DFT results

ordered CdSe<sub>0.5</sub>S<sub>0.5</sub> (space group P-4m2, no. 115) | DFT (LDA) (remark: doubtful: it includes the strain energy of another functional's geometry) | mixing energy relative to CdS and CdSe in the F-43m structure: 6.145 meV per atom